DFT results

zinc-blende Ge₀.₅Si₀.₅ [F-43m], gold atom occupying a germanium lattice site, ordered model, charge +1 / DFT-PBEsol (remark: rough, as its electronic state depends on the k-points; the force constants are rough) / on-site force constant of Au along the softest direction 8.5 eV/Å² / intermediate principal value of the onsite force-constant tensor Φ_ii of the gold atom 8.5 eV/Å² / on-site force constant of Au along the stiffest direction 13.6 eV/Å²